Simulation summary

formula	system	theory	remark	result
α-Al₂O₃ (0001) (hydroxylated, bridging OH: 15.3 nm⁻²)	surface O atom (bonded to H and 2 Al, and to Ga of the adsorbate; 0.1 Å above the adsorbate-free surface's top heavy atom) beside the adsorbed product of the step O-H* + O-GaEt2* → (O)2GaEt* + C2H6 (earlier: GaEt3 binds at O-H and loses Et as C2H6), at a coverage of 0.73/nm²	r2SCAN+rVV10	the product may have lower forms	bonded O–H distance 0.96 angstrom; min. O-Al bond distance 1.88 angstrom; max. O-Al bond distance 2.08 angstrom; length of the O-Ga bond to the adsorbed species 2.04 angstrom
surface-hydroxylated m-ZrO₂(001) (7.5 OH_br/nm²)	surface O atom (bonded to H and 2 Zr, and to Hf of the adsorbate; 0.2 Å above the adsorbate-free surface's top heavy atom) beside the adsorbed product of the step O-HfCl3* + H2O → O-HfCl2(OH)* + HCl (earlier: HfCl4 binds at O-H and loses Cl as HCl), at a coverage of 0.93/nm²	r2SCAN+rVV10	the product may have lower forms	bonded O–H distance 0.97 angstrom; min. O-Zr bond distance 2.23 angstrom; max. O-Zr bond distance 2.46 angstrom; length of the O-Hf bond to the adsorbed species 2.14 angstrom
a-HfO₂ with F coverage of 6.7 nm⁻²	O atom (bonded to H and O, and to Hf of the surface; donating an H bond to F; one of 2 alike) of intact adsorbed H2O2, at a coverage of 0.84/nm²	r2SCAN+rVV10	one small patch, and a learned potential made the glass; the surface is metastable, as it has a lower form; a bond of the surface opens	bonded O–H distance 1.00 angstrom; O–O bond length 1.45 angstrom; adsorbate–surface O–Hf bond length 2.45 angstrom; H···F hydrogen-bond length (as donor) 1.64 angstrom; perpendicular height above the outermost heavy atom of the adsorbate-free substrate -1.3 angstrom
pristine copper (111) substrate	O atom (in OH; bonded to H, and to 3 Cu of the surface) of reacted HNO3 (split into NO2 (on Cu) and OH (on Cu)), at a coverage of 1.14/nm²	r2SCAN+rVV10	other products may be lower	bonded O–H distance 0.96 angstrom; minimum adsorbate–substrate bond length d(O–Cu) 2.00 angstrom; longest adsorbate–surface O–Cu bond 2.01 angstrom; perpendicular height above the outermost heavy atom of the adsorbate-free substrate 1.3 angstrom
hydroxylated β-Ga₂O₃(010) surface with 5.8 terminal and 5.8 bridging OH groups per nm²	surface O atom (bonded to H and Ga, and to Ga of the adsorbate; 0.3 Å below the adsorbate-free surface's top heavy atom) beside the adsorbed product of the step O-GaEt2* + N2O → O-GaEt(OEt)* + N2 (earlier: GaEt3 binds at O-H and loses Et as C2H6), at a coverage of 0.73/nm²	r2SCAN+rVV10	the product may have lower forms	bonded O–H distance 0.97 angstrom; bonded O–Ga distance 1.97 angstrom; length of the O-Ga bond to the adsorbed species 1.96 angstrom